Calculated properties

| crystal | space group | case | theory | result |
|---|---|---|---|---|
| LiPN<sub>2</sub> | I-42d | -1% uniaxial strain along [100] | r²SCAN | strain energy 0.645 meV atom⁻¹; axial stress under uniaxial loading (tensile positive) -2.051 GPa |
| hexagonal MoP | - | +1.5% biaxial strain in the (10-10) plane | PET-OMat-S (machine-learned potential) | strain energy 9.193 meV atom⁻¹; mean biaxial stress (tension positive) 6.727 GPa |
| TiSiC<sub>2</sub> | P-4m2 | -2.4% biaxial strain in the (110) plane | PET-MAD-S 1.6 (machine-learned potential) | strain energy 10.37 meV atom⁻¹; mean biaxial stress (tension positive) -6.108 GPa |
| zinc-blende AlP | - | +0.8% uniaxial strain along [001] | GFN1-xTB (tight binding) | strain energy 0.300 meV atom⁻¹; axial stress under uniaxial loading (tensile positive) 0.540 GPa |
| ScInN2 | R3m | +0.8% biaxial strain in the (0001) plane | MACE-MPA-0+D3(BJ) (machine-learned potential) | strain energy 1.431 meV atom⁻¹; mean biaxial stress (tension positive) 1.886 GPa |
| cubic BAs | F-43m | +0.8% uniaxial strain along [001] | GFN1-xTB (tight binding) | strain energy 0.656 meV atom⁻¹; axial stress under uniaxial loading (tensile positive) 1.986 GPa |
| CdTe | - | +0.8% uniaxial strain along [110] | r²SCAN+D3(BJ) | strain energy 0.257 meV atom⁻¹; axial stress under uniaxial loading (tensile positive) 0.312 GPa |
| ZnO | F-43m | +0.75% biaxial strain in the (001) plane | SCAN | strain energy 0.655 meV atom⁻¹; mean biaxial stress (tension positive) 1.213 GPa |
| MgO | Fm-3m | +2% biaxial strain in the (111) plane, other dimensions held | PBE+D3(BJ) | strain energy 9.166 meV atom⁻¹; mean biaxial stress (tension positive) 7.601 GPa |
| AlB2-type VB<sub>2</sub> | - | +4.5% shear strain between [0001] and [11-20] | MACE-MPA-0 (machine-learned potential) | strain energy 12.74 meV atom⁻¹; shear stress 11.62 GPa |
| SiC | P3m1 | -0.75% biaxial strain in the (0001) plane | GGA-PBE | strain energy 2.192 meV atom⁻¹; mean biaxial stress (tension positive) -4.165 GPa |
| MgGeN2 | P3m1 | -1.5% biaxial strain in the (0001) plane | PET-OMAD-S (machine-learned potential) | strain energy 5.703 meV atom⁻¹; mean biaxial stress (tension positive) -5.097 GPa |